{"compound": "antipolar orthorhombic (Pbca) ZrO2", "system": "clamped to the polar phase's (011) plane at 0% biaxial strain, in its own lowest orientation", "method": "LDA", "remark": "not checked against measurements", "energy relative to the polar orthorhombic Pca2_1 film [meV per formula unit]": -12.9}
{"compound": "interstitial O at the coincidence interface of Si-terminated NiSi2(111) with O-terminated α-quartz SiO2(0001)", "system": "0.88 nm² of interface per solute atom, surface cell ratio 7:4, relative rotation 19.1°, residual SiO2 strain 2.4% / 2.4%", "method": "r2SCAN", "remark": "not checked against measurements; an idealized interface, with no sites tried inside the SiO2; the partner has distorted; may depend strongly on the coverage", "interstitial segregation energy from bulk NiSi2 at the lowest-energy segregation site (negative if exothermic) [eV]": -3.68}
{"compound": "rutile (titanium dioxide)", "system": "Ni substituting for Ti (NiTi), total magnetic moment 1 μB for q = -1 and 2 μB for q = -2", "method": "r2SCAN + one-dimensional multiphonon theory with HSE06 coupling", "remark": "the carrier changes its orbital on the way; depends on the cell's size; the host also self-traps holes; from an extrapolated curve; other routes probably dominate; such values missed their lab check badly, and real capture can be far faster", "direct multiphonon hole capture cross-section at 300 K, charge state -2 [cm²]": 6e-19}
{"compound": "zinc-blende SiGe", "space_group": "F-43m", "system": "interstitial Co, an ordered alloy, charge 0, spin 3/2, about Td symmetry, nucleus: Ge with 4 Si at 2.40 Å, 4.81 Å from the atom with the most spin, mean of 4 alike", "method": "HSE06", "remark": "the isotropic part lacks core polarization", "isotropic component of the germanium-73 hyperfine tensor [MHz]": -3.05, "uniaxial part (A∥ − A_iso)/2 of the Ge-73 hyperfine tensor [MHz]": -0.06}
{"compound": "amorphous Ta2O5 with 4.7 OH per nm²", "system": "C atom (in C3H7AlO; bonded to H, O and 2 C) of the adsorbed product of the step O-H* + O-AlMe(OiPr)* → (O)2Al(OiPr)* + CH4 (earlier: AlMe2(OiPr) monomer binds at O-H and loses Me as CH4), coverage 0.79 per nm²", "method": "r2SCAN+rVV10", "remark": "one small patch, and a learned potential made the glass; the surface is metastable, as it has a lower form; the product may have lower forms", "C-H bond distance [Å]": 1.10, "C-O bond distance [Å]": 1.41, "interatomic distance between bonded C atoms [Å]": 1.52, "vertical distance above the highest heavy atom of the adsorbate-free surface [Å]": 0.5}
{"compound": "SrF2(111)", "system": "top Sr atom (originally bonded to 7 F) carrying 2 C2H5 (the surface has 2 F fewer), 1.29 nm² slab cell", "method": "r2SCAN+rVV10", "Bader charge q of the strontium atom [e]": 1.67, "total Bader charge of the ligands [e]": -1.57, "outward displacement of the Sr atom [Å]": 0.02, "minimum Sr-surface bond length [Å]": 2.48, "CN of Sr to the surface (remaining bonds, excluding ligands)": 5}
{"compound": "the second intermediate in the aqueous cleavage of the Si-N bond of Si(OH)F2-NHSiH3 (a cluster model of silicon nitride) by H2F3⁻", "system": "3 further explicit waters, etchant at 1 mol/L, associative path; at this point: adduct", "method": "B3LYP-D4/C-PCM", "silicon–nitrogen separation along the bond to the leaving group [Å]": 1.967}
{"compound": "Zn_5 cluster adsorbed on Ag(111)", "system": "most favorable stacked or standing-up configuration", "method": "r2SCAN+rVV10", "minimum Zn-Zn interatomic distance in the cluster [Å]": 2.49, "shortest distance to a surface Ag atom [Å]": 2.64, "net Bader charge of the cluster [e]": 0.62, "net spin magnetization of the cluster by Hirshfeld partitioning [μ_B]": 0.0, "E_adh, frozen free-cluster reference (positive = bound) [eV]": 5.52}